With DFT-PBEsol, we obtain for scandium oxide in No. 167 a calculated band gap of 4.2 eV. Measurements on Sc2O3 (bixbyite, Ia-3) find a band gap of 6.3 eV. With DFT-r2SCAN, we obtain for orthorhombic lanthanum scandate in No. 62 (+3% uniaxial strain along [100]) an E_strain of 7.024 meV atom⁻¹ and a uniaxial stress σ (positive in tension) of 5.637 GPa. Calculations on alumina in No. 167 (on the lattice of Ga2O3) with DFT-PBE yield a calculated Eg^dir of 4.131 eV. In experiments on unstrained Al2O3 (α (sapphire), R-3c), the band gap is 8.8 eV. With DFT (LDA), we obtain for TiCu in P4/nmm (-4.5% biaxial strain in the (001) plane) a lowest q = 0 optical phonon frequency ν_opt (minus sign if imaginary) of 198.4 1/cm. With WC, we obtain for LiCaSb in No. 129 (remark: without LO-TO splitting) a highest phonon wavenumber at q = 0 (without LO–TO splitting) of 394 1/cm. With DFT-PBEsol, we obtain for aluminum arsenate in No. 82 (-2% uniaxial strain along [001]) a lowest q = 0 optical phonon frequency ν_opt (minus sign if imaginary) of 137.0 1/cm, a mean electronic dielectric constant ε∞ of 2.448, a long-wavelength index of refraction (isotropic average) of 1.565 and a linear birefringence (e-ray index minus o-ray index) of 0.003. Experimentally, unstrained AlAsO4 (trigonal, P3121) has a refractive index of 1.596 (at 589.6 nm). With DFT-PBE, we obtain for Li2TaNbO6 in R3 (+1.5% biaxial strain in the (0001) plane, other dimensions held) an average nearest-neighbor distance of 1.955 Å, a shortest Nb nearest-neighbour distance of 1.904 Å and a maximum distance from Nb to its first-shell neighbors of 2.138 Å. Calculations on a sheet of W2MoS3Se3 with DFT-PBE (remark: doubtful) yield an ionization potential (IP) of 5.3 eV.